crystal & space group & case & method & result & measured \\
\hline
La$_2$CoTiO$_6$ & Fm$\bar{3}$m & - & DFT (PBEsol) & enthalpy of formation -2.87 eV/atom & - \\
Heusler MnNi2Ge & Fm-3m & at 10 GPa & DFT (PBEsol) & DOS within ~0.2 eV of E$_F$ 0.669 states/eV per atom; average Fermi velocity 3.941 10⁵ m/s; spin polarization near the Fermi level -26.45 %; maximum spin magnetic moment on a single atom 3.097 μ_B & - \\
Au$_3$In$_2$Sn & C2/m & - & AM05 & enthalpy of formation -0.05 eV/atom & - \\
RuFeS$_4$ & P2/m & +1.5% biaxial strain in the (010) plane, other dimensions held & DFT (PBEsol) & strain energy 7.674 meV per atom; average in-plane normal stress (+ tensile, − compressive) 5.863 GPa & - \\
ZnAl$_2$P$_2$I$_2$ & P1 & - & PET-MAD-S 1.6 (machine-learned potential) & enthalpy of formation -0.46 eV/atom & - \\
K$_2$TaNbO$_6$ & Pm & - & HSE06@PBE & computed energy gap 3.78 eV & KTa0.5Nb0.5O3 (alloy): band gap 3.6 eV \\
Sn$_2$HfGeSi$_2$N$_8$ & Cm & +1.6% uniaxial strain along [001] & HSE06@PBE & computed direct gap E$_g$,dir 2.145 eV & - \\
calcite-type zinc(II) carbonate & - & +1.5% biaxial strain in the (0001) plane & DFT (PBEsol) & computed direct gap E$_g$,dir 4.530 eV & - \\
Ga$_3$NPAs & Imm2 & - & r2SCAN meta-GGA & min. optical phonon freq. at Γ (imag. as negative) 84.05 cm-1 & - \\
TiMoN$_2$O$_2$ & C2/m & -1% biaxial strain in the (010) plane & DFT (PBEsol) & strain energy 3.080 meV per atom; average in-plane normal stress (+ tensile, − compressive) -3.789 GPa & - \\
SrTi$_2$HfO$_6$ & R32 & at 1.5 GPa & DFT (PBE) & DOS within ~0.2 eV of E$_F$ 0.397 states/eV per atom; spin polarization near the Fermi level 50.43 %; maximum spin magnetic moment on a single atom 0.470 μ_B & - \\
Hf$_2$Sn$_3$O$_{10}$ & Cmmm & - & HSE06 hybrid DFT & computed energy gap 3.88 eV & - \\
α-trisilicon tetranitride & P31c & -0.5% biaxial strain in the (11-20) plane & r2SCAN meta-GGA & effective mass of electrons 0.67 m_0 & Si3N4 (amorphous): electron mass 0.5 m_e (film, approximate value) \\
Ti2MoFe & P2/m & -2% uniaxial strain along [001] & MACE-MPA-0 (machine-learned potential) & cell volume per atom 14.7 Å³ per atom & - \\
PtRu$_3$GeSi$_3$ & Pm & - & MACE-MPA-0 (machine-learned potential) & min. optical phonon freq. at Γ (imag. as negative) 85.17 cm-1 & - \\
ZrTi$_3$Re$_8$ & P3m1 & +4.5% shear strain between [11-20] and [1-100] & PET-OMat-S (machine-learned potential) & strain energy 6.603 meV per atom; shear stress 2.801 GPa & - \\
ZrTaSi$_4$ & C2/m & - & r2SCAN meta-GGA & DOS within ~0.4 eV of E$_F$ 0.369 states/eV per atom & - \\
KNbH3 & Pm-3m & +2% biaxial strain in the (111) plane, other dimensions held & DFT (PBE) & computed energy gap 0.00 eV & - \\
arsenic(III) telluride & C2/m & - & HSE06@PBE & computed direct gap E$_g$,dir 0.803 eV & band gap 1.0 eV (298 K) \\
AsGaSe$_2$Te & R3m & - & optB88-vdW & enthalpy of formation -0.18 eV/atom & - \\
WTiMoS$_6$ & - & 2D sheet, -0.5% uniaxial strain in its plane, at right angles to a shortest lattice vector & CHGNet 0.3.0 (machine-learned potential) & strain energy 0.142 meV per atom; uniaxial stress (tension positive) -0.316 N/m & - \\
t-zirconium oxide & - & - & r2SCAN meta-GGA & computed direct gap E$_g$,dir 4.680 eV & ZrO2 (tetragonal, P42/nmc): smallest direct gap 5.87 eV (film, nanostructure, 5 nm layers in Al2O3 nanolaminate, Al2O3 absorption subtracted, optical transmission and reflection) \\
simple cubic elemental silicon & - & - & PET-OMAD-S (machine-learned potential) & bulk modulus 99 GPa & Si (Fd-3m): bulk modulus 99 GPa (experimental reference value) \\
Pt3Zn3Sn2 & Pmm2 & +2% biaxial strain in the (010) plane & DFT (PBE) & DOS within ~0.2 eV of E$_F$ 0.365 states/eV per atom; average in-plane normal stress (+ tensile, − compressive) 2.625 GPa & - \\